{"compound": "FeLiP", "space_group": "P4/nmm, #129", "method": "r2SCAN+rVV10", "D(E) averaged from about 0.2 eV below to about 0.2 eV above E_F [states/eV per atom]": 0.483}
{"compound": "CsCl-type RuSi", "system": "substitutional gallium impurity at the silicon site, substitution level 1/16", "method": "SevenNet-0 (machine-learned potential)", "energy of substitution [eV]": 0.20}
{"compound": "GeSb2S4", "space_group": "R3m, #160", "system": "substitutional gallium impurity at the germanium site, substitution level 1/4", "method": "rev-vdW-DF2", "unit-cell edge length a [angstrom]": 3.880, "unit-cell parameter c [angstrom]": 37.91, "average distance from the impurity site to the 3 nearest atoms [angstrom]": 2.262, "per-atom volume change ΔV/V_0 [%]": 1.530}
{"compound": "TaAgK2S4 (010)", "space_group": "Fddd, #70", "system": "6.8-Å-thick slab", "method": "LAK", "valence band maximum below the vacuum level [eV]": 5.24}
{"compound": "Fe3Sn", "space_group": "P63/mmc", "system": "(0001) surface, 4.3 Å film", "method": "PBEsol", "surface energy γ [J/m²]": 1.62}
{"compound": "ordered PbS0.5Te0.5 (11-20)", "space_group": "R-3m, #166", "system": "8.7-Å-thick slab", "method": "HSE06", "computed direct band gap [eV]": 1.711}
{"compound": "ZnHgSTe", "space_group": "P3m1", "system": "(11-20) surface, 8.6 Å film", "method": "HSE06+D3(BJ)", "conduction band minimum below the vacuum level [eV]": 4.06}
{"compound": "VMoS2Te2", "space_group": "P3m1, #156", "system": "neutral tellurium on the molybdenum site, vs. pure elements, 24 atoms/cell", "method": "PBE+D3(BJ)", "formation energy E_f [eV]": 4.21}
{"compound": "ordered MnS0.5Se0.5", "space_group": "C2/m, #12", "system": "biaxially strained by +3.6% in the (11-20) plane ({110} in cubic notation)", "method": "vdW-DF-cx", "remark": "not the ground state", "D(E) averaged from about 0.4 eV below to about 0.4 eV above E_F [states/eV per atom]": 0.598, "spin polarization near the Fermi level [%]": -18.40, "maximum site-projected spin moment [Bohr magnetons]": 4.122}
{"compound": "SnHfO4", "space_group": "Cmmm, #65", "system": "substitutional nitrogen impurity at the oxygen site (next to 1 Hf and 2 Sn), substitution level 1/16", "method": "HSE06", "computed energy gap between occupied and unoccupied states [eV]": 2.986, "net spin magnetization integrated over the cell [Bohr magnetons]": 1, "maximum site-projected spin moment [Bohr magnetons]": 0.605}
{"compound": "Pd2Rh (0001)", "space_group": "P-3m1, #164", "system": "13.5-Å-thick slab", "method": "PBE", "average nearest-neighbor distance ⟨d_NN⟩ [angstrom]": 2.734, "slab thickness d between the centres of the outermost atoms [angstrom]": 11.19, "shortest nearest-neighbor distance [angstrom]": 2.729}
{"compound": "Hf8C5", "space_group": "R-3m, #166", "system": "substitutional tantalum impurity at the hafnium site (3-fold site), 3.12% Ta-doped", "method": "PBE", "remark": "doubtful: the average over energy may be far from the value at the Fermi level itself, and can even change the other way", "D(E) averaged from about 0.4 eV below to about 0.4 eV above E_F [states/eV per atom]": 0.373}
{"compound": "Al3Si", "space_group": "P63/mmc, #194", "method": "TPSS", "formation enthalpy [eV per atom]": 0.11}
{"compound": "NaAsF6", "space_group": "Fm-3m", "system": "(001) surface, 4.0 Å film", "method": "PBEsol", "valence band maximum below the vacuum level [eV]": 9.43}
{"compound": "AlInO3 (10-10)", "space_group": "P63/mmc, #194", "system": "11.3-Å-thick slab", "method": "PBEsol", "surface energy γ [J/m²]": 1.12}
{"compound": "WZ AlAs (10-10)", "system": "7.0-Å-thick slab", "method": "HSE06@PBE", "computed bandgap energy [eV]": 2.36, "observed": "bulk AlAs (F-43m): band gap = 2.17 eV (298 K)"}